## BiCl4Nd3O4 in Pmm2
HSE06 results
D_calc: 6.26 g/cm3
E_hull (compound itself excluded from the hull): -10 meV atom⁻¹

## Cu3IrLa2 in Fmmm
r²SCAN results
D_calc: 8.77 g/cm3
E_hull (compound itself excluded from the hull): 35 meV atom⁻¹
atomization energy per atom: 4.79 eV per atom
Fermi-level density of states: 0.57 per eV per atom

## Cu2HfIn in Fm-3m
r²SCAN results
D_calc: 10.91 g/cm3
E_hull (compound itself excluded from the hull): -9 meV atom⁻¹
atomization energy per atom: 4.35 eV per atom
Fermi-level density of states: 0.30 per eV per atom

## BrNdNi in P-3m1
r²SCAN+rVV10 results
D_calc: 6.19 g/cm3
E_hull (compound itself excluded from the hull): 13 meV atom⁻¹

## Cl4FPa in I4/m
r²SCAN+rVV10 results
D_calc: 3.91 g/cm3
E_hull (compound itself excluded from the hull): 23 meV atom⁻¹
atomization energy per atom: 4.68 eV per atom

## As3In5S3 in Cm
r²SCAN+rVV10 results
D_calc: 4.92 g/cm3
E_hull (compound itself excluded from the hull): 38 meV atom⁻¹
atomization energy per atom: 3.39 eV per atom

## Rh4Sc3Ta in Im-3m
r²SCAN results
D_calc: 9.23 g/cm3
E_hull (compound itself excluded from the hull): 72 meV atom⁻¹
atomization energy per atom: 6.09 eV per atom
Fermi-level density of states: 0.91 per eV per atom

## Co2Nb3Si in Fd-3m, non-spin-polarized
r²SCAN results
D_calc: 8.23 g/cm3
atomization energy per atom: 5.89 eV per atom
Fermi-level density of states: 1.084 per eV per atom

## CSnZr3 in Cmcm
r²SCAN results
D_calc: 7.05 g/cm3
E_hull (compound itself excluded from the hull): -20 meV atom⁻¹
atomization energy per atom: 6.36 eV per atom
Fermi-level density of states: 0.48 per eV per atom

## fingerite (Cu11O26V6)
r²SCAN+U results
D_calc: 4.82 g/cm3
E_hull (compound itself excluded from the hull): 11 meV atom⁻¹
experimental value: density = 4.776 g/cm³ (fingerite, from X-ray cell)

## Sb4S3 in R-3m
r²SCAN+D4 results
D_calc: 5.19 g/cm3
E_hull (compound itself excluded from the hull): 78 meV atom⁻¹
Fermi-level density of states: 0.03 per eV per atom

## PaZr in P4/mmm
r²SCAN results
D_calc: 11.07 g/cm3
E_hull (compound itself excluded from the hull): 135 meV atom⁻¹
atomization energy per atom: 5.90 eV per atom
Fermi-level density of states: 1.68 per eV per atom

## Al3Cr3Li4O16Sb2 in Cm
r²SCAN+U results
D_calc: 4.66 g/cm3
E_hull (compound itself excluded from the hull): -1 meV atom⁻¹

## HfTe in P4/nmm
optB86b-vdW results
D_calc: 10.47 g/cm3
E_hull (compound itself excluded from the hull): 3 meV atom⁻¹
Fermi-level density of states: 0.61 per eV per atom

## Cu2In2La in C2/m
r²SCAN+rVV10 results
D_calc: 7.73 g/cm3
E_hull (compound itself excluded from the hull): 31 meV atom⁻¹
atomization energy per atom: 3.94 eV per atom
Fermi-level density of states: 0.52 per eV per atom

## HfZr9In2 in P4/mmm
r²SCAN results
D_calc: 7.50 g/cm3
E_hull (compound itself excluded from the hull): 30 meV atom⁻¹
atomization energy per atom: 5.37 eV per atom
Fermi-level density of states: 0.86 per eV per atom

## eta-TiNi3 in P63/mmc
r²SCAN results
D_calc: 8.18 g/cm3
E_hull (compound itself excluded from the hull): -98 meV atom⁻¹
atomization energy per atom: 5.11 eV per atom
Fermi-level density of states: 0.17 per eV per atom

## Hf3Sn in Cmcm
r²SCAN results
D_calc: 12.69 g/cm3
atomization energy per atom: 5.88 eV per atom
Fermi-level density of states: 0.662 per eV per atom

## Ba5BiGa2 in I4/mcm
r²SCAN results
D_calc: 5.17 g/cm3
E_hull (compound itself excluded from the hull): -6 meV atom⁻¹
atomization energy per atom: 2.91 eV per atom
Fermi-level density of states: 0.45 per eV per atom

## Mg2Ni3Sn2 in R3m
PBEsol results
D_calc: 6.93 g/cm3
E_hull (compound itself excluded from the hull): -20 meV atom⁻¹
Fermi-level density of states: 0.50 per eV per atom

## YGaS3 in Ama2
r²SCAN+rVV10 results
D_calc: 3.34 g/cm3
E_hull (compound itself excluded from the hull): 63 meV atom⁻¹
atomization energy per atom: 4.89 eV per atom

## F6GaV in R-3
r²SCAN+rVV10 results
D_calc: 4.21 g/cm3
E_hull (compound itself excluded from the hull): 4 meV atom⁻¹
atomization energy per atom: 4.75 eV per atom

## AgSe3Sn2 in C2/m
r²SCAN+rVV10 results
D_calc: 6.71 g/cm3
atomization energy per atom: 3.40 eV per atom
Fermi-level density of states: 0.417 per eV per atom

## Ca9Ge3O2 in P-3m1
r²SCAN results
D_calc: 3.15 g/cm3
E_hull (compound itself excluded from the hull): 59 meV atom⁻¹
atomization energy per atom: 3.92 eV per atom